Simulation summary

We ran ωB97X-D3(BJ) on gaseous Si3Cl8⁻ (doublet, anion of: octachlorotrisilane) and found that its least positive Hirshfeld charge on one Cl atom is -0.19 e, its most positive Hirshfeld charge on one Cl atom is -0.17 e, its least positive Hirshfeld charge on one Si atom is 0.02 e, its most positive Hirshfeld charge on one Si atom is 0.17 e, its lowest Hirshfeld spin population on one Cl atom is 0.01 and its highest Hirshfeld spin population on one Cl atom is 0.07. We ran ωB97X-D3(BJ) on gaseous CCl3O⁺ (singlet, in loosely held pieces, cation of: trichloromethoxy radical) and found that its least positive Hirshfeld charge on one Cl atom is 0.05 e, its most positive Hirshfeld charge on one Cl atom is 0.45 e, its Hirshfeld charge on the C atom is 0.38 e and its Hirshfeld charge on the O atom is 0.06 e.